DFT results

Task: estimate the RPBE//rev-vdW-DF2 result for OH/θ-CuAl2(001), Al-terminated surface (supercell area of 1.46 nm²) (remark: not checked against measurements; lies above a mixture of thinner and denser layers in rev-vdW-DF2).
Answer: average formation energy per adsorbed species at 2.7 per square nanometre, relative to H2O and H2 in the gas phase -1.14 eV

Q: What does RPBE//rev-vdW-DF2 give for IrSi(011) (axes b < a < c), Si-terminated, with an atomic H adlayer (supercell area of 1.57 nm²) (remark: not checked against measurements; at best metastable in rev-vdW-DF2)?
A: The mean formation energy per adsorbate at 20.3 per nm², against H2(g) is -0.09 eV, the mean formation energy per adsorbate at 22.9 per nm², against H2(g) is 0.00 eV and the mean formation energy per adsorbate at 23.5 per nm², against H2(g) is 0.04 eV.

Task: estimate the optB88-vdW//rev-vdW-DF2 result for an adlayer of CH3O on Rh(211) (1.07 nm² cell) (remark: the surface itself rearranges).
Answer: average formation energy per adsorbate at a coverage of 10.3 nm⁻², relative to gas-phase CH4, H2O and H2 1.11 eV

Q: What does r2SCAN+rVV10//rev-vdW-DF2 give for OH adsorbed on Mo(110) (supercell area of 1.12 nm²) (remark: at best metastable in rev-vdW-DF2)?
A: The average formation energy per adsorbed species at 15.2 per square nanometre, relative to H2O and H2 in the gas phase is -1.24 eV.